DFT-r2SCAN predicts that Sc$_2$Ni$_3$In$_5$ (Cmc2$_1$) has a resistivity times mean free path along worst axis of 49.3 ×10⁻¹⁶ Ω m². DFT-r2SCAN predicts that Ca$_2$Ni$_4$SnSb$_3$ (P$\bar{4}$m2) has a resistivity times mean free path along worst axis of 19.5 ×10⁻¹⁶ Ω m². DFT-r2SCAN gives TiCuGaAl (Pmmm) a resistivity times mean free path along worst axis of 15.9 ×10⁻¹⁶ Ω m². DFT-r2SCAN predicts that WFe$_3$ (P4/mmm) has a resistivity times mean free path along worst axis of 10.9 ×10⁻¹⁶ Ω m² and a spin polarisation of current of 17 %. DFT-r2SCAN gives La$_2$Ag$_6$Zn (P$\bar{3}$m1) a resistivity times mean free path along worst axis of 15.3 ×10⁻¹⁶ Ω m². DFT-r2SCAN predicts that V$_2$MoAu (P4/nmm) has a resistivity times mean free path along worst axis of 20.3 ×10⁻¹⁶ Ω m². DFT-r2SCAN gives Y$_2$Ir$_3$Ge$_4$ (Cmce) a resistivity times mean free path along worst axis of 33.5 ×10⁻¹⁶ Ω m². r2SCAN+rVV10 predicts that La$_2$InGaTe$_5$ (Cmc2$_1$) has a resistivity times mean free path along worst axis of 264 ×10⁻¹⁶ Ω m². DFT-r2SCAN gives ScMg$_2$Ga (P4/mmm) a resistivity times mean free path along worst axis of 17.3 ×10⁻¹⁶ Ω m². DFT-r2SCAN predicts that ScZr$_2$Ni (Cmcm) has a resistivity times mean free path along worst axis of 20.5 ×10⁻¹⁶ Ω m². DFT-r2SCAN predicts that SrIrAl (Pbcm) has a resistivity times mean free path along worst axis of 58.8 ×10⁻¹⁶ Ω m². DFT-r2SCAN predicts that NaNbB$_4$ (P6/mmm) has a resistivity times mean free path along worst axis of 215 ×10⁻¹⁶ Ω m². DFT-r2SCAN predicts that ScIr5Al4 (P4/mmm) has a resistivity times mean free path along worst axis of 21.8 ×10⁻¹⁶ Ω m². DFT-r2SCAN gives ZrMoFe (Amm2) a resistivity times mean free path along worst axis of 41.9 ×10⁻¹⁶ Ω m². DFT-r2SCAN predicts that MnFe (P$\bar{3}$m1) has a resistivity times mean free path along worst axis of 17.0 ×10⁻¹⁶ Ω m². DFT-r2SCAN predicts that Sc2AlB2 (Cmmm) has a resistivity times mean free path along worst axis of 28.0 ×10⁻¹⁶ Ω m². DFT-r2SCAN gives NiCuSn4 (P4/mmm) a resistivity times mean free path along worst axis of 12.6 ×10⁻¹⁶ Ω m². DFT-r2SCAN predicts that Ca$_6$Pd$_5$Au (Immm) has a resistivity times mean free path along worst axis of 22.2 ×10⁻¹⁶ Ω m². DFT-r2SCAN predicts that AgCu$_3$Se$_3$ (R$\bar{3}$) has a resistivity times mean free path along worst axis of 26.9 ×10⁻¹⁶ Ω m². DFT-r2SCAN gives YbFeGe (C2/m) a resistivity times mean free path along worst axis of 31.9 ×10⁻¹⁶ Ω m². DFT-r2SCAN gives CrMn$_2$GaC (P4/mmm) a resistivity times mean free path along worst axis of 23.7 ×10⁻¹⁶ Ω m². DFT-r2SCAN gives Zr$_6$MnP$_2$ (P$\bar{6}$2m) a resistivity times mean free path along worst axis of 45.5 ×10⁻¹⁶ Ω m². DFT-r2SCAN gives Sc$_4$InSnN (Cmcm) a resistivity times mean free path along worst axis of 240 ×10⁻¹⁶ Ω m². DFT-r2SCAN predicts that Zn$_3$In$_3$Ga$_8$ (Immm) has a resistivity times mean free path along worst axis of 12.5 ×10⁻¹⁶ Ω m². DFT-r2SCAN gives Ca6PtAu5 (Cmmm) a resistivity times mean free path along worst axis of 10.5 ×10⁻¹⁶ Ω m². DFT-r2SCAN gives Ca$_4$Au$_3$In (Pmmm) a resistivity times mean free path along worst axis of 21.1 ×10⁻¹⁶ Ω m². DFT-r2SCAN gives ordered Mg$_4$In$_{2.5}$Ga$_{0.5}$ (I$\bar{4}$) a resistivity times mean free path along worst axis of 18.5 ×10⁻¹⁶ Ω m². DFT-r2SCAN predicts that La$_2$EuPt$_3$Pb$_3$ (Amm2) has a resistivity times mean free path along worst axis of 53.7 ×10⁻¹⁶ Ω m². DFT-r2SCAN gives La7Ru2Sn2 (Imm2) a resistivity times mean free path along worst axis of 58.2 ×10⁻¹⁶ Ω m² and a spin polarisation of current of 12 %. DFT-r2SCAN gives Pd$_6$Cu$_3$Sn (P2$_1$/m) a resistivity times mean free path along worst axis of 17.0 ×10⁻¹⁶ Ω m². DFT-r2SCAN predicts that Hf$_5$O$_2$N$_5$ (C2/m) has a resistivity times mean free path along worst axis of 149 ×10⁻¹⁶ Ω m². DFT-r2SCAN predicts that Au3Sb (Cmcm) has a resistivity times mean free path along worst axis of 17.0 ×10⁻¹⁶ Ω m².